Computed values

Task: estimate the r2SCAN on r2SCAN+rVV10 geometries result for an N atom (in C7H12NOZr; bonded to 2 C and Zr) of the adsorbed product of the step O-Zr(C5H5)(NMe2)2* + H2O → O-Zr(C5H5)(NMe2)(OH)* + HNMe2 (earlier: ZrCp(NMe2)3 binds at O-H and loses NMe2 as HNMe2) on hydroxylated α-cristobalite SiO2(101) (single silanols, 4.9 OH/nm²) (surface concentration Γ = 0.61 nm⁻²) (remark: the product may have lower forms).
Answer: Bader charge on N in the ground state -1.32 e, final-state partial charge on N from Bader analysis, including the charge of the core hole -1.22 e and screening electrons gained by the adsorbate with the core hole (Bader count, which overstates charge transfer) 0.12

Task: estimate the r²SCAN result for an antimony dopant on a nitrogen site in β-Si3N4 [P63/m, No. 176] (charge +2, on the N site with 3 Si at 1.73 Å, atom: N with 3 Si at 1.86 Å and 1 Sb at 2.33 Å, 2.3 Å from the defect).
Answer: ground-state Bader charge of N -2.15 e and shift in the QTAIM atomic charge of N from its value in the defect-free crystal 0.16 e

Task: estimate the r²SCAN result for a zirconium dopant on an aluminum site in AlN (charge +1, atom: N with 3 Al at 1.89 to 1.91 Å and 1 Zr at 2.04 Å, 2.0 Å from the defect).
Answer: ground-state Bader charge of N -2.18 e and shift in the QTAIM atomic charge of N from its value in the defect-free crystal 0.22 e